DFT results

- amorphous ternary oxide containing gallium and zinc in a mole ratio of 2 to 1, O atom (bonded to 2 Ga and 1 Zn; 3.89 Å from the defect) at an O vacancy with one H 3.6 Å away (charge -1; as H on metal; the missing O was bonded to 2 Ga and 1 Zn; the metals nearest to the vacant site are Ga at 1.5 Å, Ga at 1.6 Å, Zn at 2.1 Å, Ga at 3.2 Å and Ga at 3.2 Å): DFT-r2SCAN (remark: such values missed their lab check; a learned potential made the glass; metals trap two of the electrons; includes a lasting rearrangement of the glass) oxygen-17 quadrupolar coupling C_Q 6.12 MHz, quadrupolar asymmetry parameter η_Q 0.34
- amorphous multicomponent oxide with In, Ga and Zn cations in a mole ratio of 3:2:1, O atom (bonded to 3 In at 2.01 to 2.16 Å), defect-free, quenched sample 8: HSE06 on r2SCAN geometries (remark: such values missed their lab check; a learned potential made the glass) oxygen-17 quadrupolar coupling C_Q 4.61 MHz
- amorphous multicomponent oxide with In, Ga and Zn cations in a mole ratio of 10:1:1, O atom (bonded to 3 In and 1 Zn; 3.31 Å from the defect) at an O vacancy holding one H (charge +1; as H on metal; the missing O was bonded to 2 Ga and 1 Zn; nearest metals Ga at 1.8 Å, Zn at 1.9 Å, Ga at 2.8 Å, Ga at 3.2 Å and In at 3.5 Å): DFT-r2SCAN (remark: such values missed their lab check; a learned potential made the glass) oxygen-17 quadrupolar coupling C_Q 1.55 MHz, quadrupolar asymmetry parameter η_Q 0.88
- amorphous multicomponent oxide with In, Ga and Zn cations in a mole ratio of 2:1:1, O atom (of a hydroxyl; neighbours Zn at 2.07 Å (which has 4 O), Zn at 2.07 Å (4 O), In at 2.45 Å (4 O); H at 0.971 Å; 0.97 Å from the defect) at interstitial H (charge -1; as a hydroxyl; nearest metals Zn at 2.4 Å, Zn at 2.4 Å, Ga at 2.8 Å, In at 2.9 Å and Ga at 3.0 Å): LAK on r2SCAN geometries (remark: such values missed their lab check; a learned potential made the glass; it may ionize in a larger cell; metals trap two of the electrons, and in HSE06 such forms are almost never as stable as charge +1) oxygen-17 quadrupolar coupling C_Q -6.35 MHz, quadrupolar asymmetry parameter η_Q 0.73
- amorphous ternary oxide containing gallium and zinc in a mole ratio of 1 to 1, O atom (bonded to 1 Ga and 2 Zn; 3.65 Å from the defect) at interstitial H (charge +1; as a hydroxyl; nearest metals Zn at 2.3 Å, Ga at 2.6 Å, Ga at 2.6 Å, Zn at 2.6 Å and Zn at 2.7 Å): DFT-r2SCAN (remark: such values missed their lab check; a learned potential made the glass) oxygen-17 quadrupolar coupling C_Q 4.88 MHz, quadrupolar asymmetry parameter η_Q 0.79
- amorphous multicomponent oxide with In, Ga and Zn cations in a mole ratio of 1:3:6, O atom (bonded to 2 Ga and 1 Zn at 1.85 to 2.13 Å), defect-free, quenched sample 5: DFT-r2SCAN (remark: such values missed their lab check; a learned potential made the glass) oxygen-17 quadrupolar coupling C_Q 4.72 MHz, quadrupolar asymmetry parameter η_Q 0.61
- amorphous ternary oxide containing indium and zinc in a mole ratio of 5 to 1, O atom (bonded to 4 In; 2.78 Å from the defect) at an O vacancy holding two H (charge 0; as two H on metals; the missing O was bonded to 2 In and 1 Zn; nearest metals Zn at 1.9 Å, In at 2.2 Å, In at 2.4 Å, Zn at 3.2 Å and In at 3.4 Å): DFT-r2SCAN (remark: such values missed their lab check; a learned potential made the glass; the structure isn't a minimum in HSE06) oxygen-17 quadrupolar coupling C_Q 1.74 MHz, quadrupolar asymmetry parameter η_Q 0.19
- amorphous multicomponent oxide with In, Ga and Zn cations in a mole ratio of 1:4:1, O atom (bonded to 3 Ga; 2.97 Å from the defect) at interstitial H (charge +1; as a hydroxyl; nearest metals Zn at 2.4 Å, Ga at 2.6 Å, In at 2.7 Å, Ga at 2.9 Å and Ga at 3.3 Å): DFT-r2SCAN (remark: such values missed their lab check; a learned potential made the glass) oxygen-17 quadrupolar coupling C_Q 5.28 MHz, quadrupolar asymmetry parameter η_Q 0.53
- amorphous multicomponent oxide with In, Ga and Zn cations in a mole ratio of 3:1:1, O atom (bonded to 3 In; 3.56 Å from the defect) at an O vacancy holding one H (charge -1; as H on metal; the missing O was bonded to 3 In and 1 Ga; nearest metals Ga at 1.6 Å, In at 1.8 Å, In at 2.3 Å, In at 2.7 Å and In at 3.4 Å): LAK on r2SCAN geometries (remark: such values missed their lab check; a learned potential made the glass; metals trap two of the electrons, and in HSE06 such forms are almost never as stable as charge +1) oxygen-17 quadrupolar coupling C_Q 4.32 MHz
- amorphous In-Ga-Zn oxide (In:Ga:Zn = 2:3:1), O atom (bonded to 2 In and 1 Ga; 3.44 Å from the defect) at interstitial H (charge -1; as H on metal; nearest metals In at 1.9 Å, In at 1.9 Å, In at 2.8 Å, Ga at 3.0 Å and Ga at 3.1 Å): HSE06 on r2SCAN geometries (remark: such values missed their lab check; a learned potential made the glass; usually not the lowest form at this charge; includes a lasting rearrangement of the glass) oxygen-17 quadrupolar coupling C_Q 5.34 MHz
- amorphous ternary oxide containing indium and gallium in a mole ratio of 2 to 1, O atom (bonded to 4 In at 2.12 to 2.23 Å), defect-free, quenched sample 5: DFT-r2SCAN (remark: such values missed their lab check; a learned potential made the glass; the sign means little, as η is near 1) oxygen-17 quadrupolar coupling C_Q -1.55 MHz, quadrupolar asymmetry parameter η_Q 0.99
- amorphous In-Zn oxide (In:Zn = 1:1), O atom (bonded to 2 In and 1 Zn; 3.50 Å from the defect) at an O vacancy holding two H (charge +2; as one H on metal and a hydroxyl; the missing O was bonded to 3 In; nearest metals In at 1.9 Å, In at 2.3 Å, In at 2.7 Å, Zn at 3.3 Å and Zn at 3.4 Å): DFT-r2SCAN (remark: such values missed their lab check; a learned potential made the glass; includes a lasting rearrangement of the glass) oxygen-17 quadrupolar coupling C_Q 5.24 MHz, quadrupolar asymmetry parameter η_Q 0.17
- amorphous In-Zn oxide (In:Zn = 1:5), O atom (bonded to 4 Zn at 1.93 to 2.28 Å), defect-free, quenched sample 4: HSE06 on r2SCAN geometries (remark: such values missed their lab check; a learned potential made the glass) oxygen-17 quadrupolar coupling C_Q 0.93 MHz
- amorphous ternary oxide containing gallium and zinc in a mole ratio of 1 to 2, O atom (bonded to 1 Ga and 2 Zn; 3.58 Å from the defect) at an O vacancy (charge 0; the missing O was bonded to 4 Zn; nearest metals Zn at 1.5 Å, Zn at 1.6 Å, Zn at 1.9 Å, Zn at 2.2 Å and Zn at 3.1 Å): DFT-r2SCAN (remark: such values missed their lab check; a learned potential made the glass) oxygen-17 quadrupolar coupling C_Q 5.07 MHz, quadrupolar asymmetry parameter η_Q 0.29
- amorphous ternary oxide containing gallium and zinc in a mole ratio of 5 to 1, O atom (bonded to 3 Ga and 1 Zn; 2.63 Å from the defect) at interstitial H (charge +1; as a hydroxyl; nearest metals Ga at 2.3 Å, Zn at 2.3 Å, Ga at 2.6 Å, Ga at 2.7 Å and Ga at 2.8 Å): LAK on r2SCAN geometries (remark: such values missed their lab check; a learned potential made the glass; includes a lasting rearrangement of the glass; the sign means little, as η is near 1) oxygen-17 quadrupolar coupling C_Q -3.10 MHz
- amorphous multicomponent oxide with In, Ga and Zn cations in a mole ratio of 1:2:1, O atom (bonded to 2 Ga and 2 Zn; 4.00 Å from the defect) at an O vacancy (charge +2; the missing O was bonded to 1 In, 1 Ga and 1 Zn; nearest metals Zn at 2.5 Å, In at 2.8 Å, Ga at 2.9 Å, Ga at 3.2 Å and Zn at 3.3 Å): LAK on r2SCAN geometries (remark: such values missed their lab check; a learned potential made the glass) oxygen-17 quadrupolar coupling C_Q -1.93 MHz